Computed values

GFN1-xTB (tight binding) predicts that GaAlP2 (P-4m2) (under an applied pressure of 1.5 GPa) has an average volume per atom of 21 Å^3/atom.